First-principles data

## Ga₂SnGeO₇ (Cm, monoclinic)
PBEsol results
E_form: -1.8 eV per atom

## Mn₅Fe₃ (Cmmm, orthorhombic)
MACE-MPA-0 (machine-learned potential) results
E_form: 0.0 eV per atom

## MgSc₅Cu₃Ni₃ (Imm2, orthorhombic)
r²SCAN results
E_form: -0.3 eV per atom

## Li2TiBr6 (P-31m)
MACE-MPA-0+D3(BJ) (machine-learned potential) results
E_form: -1.6 eV per atom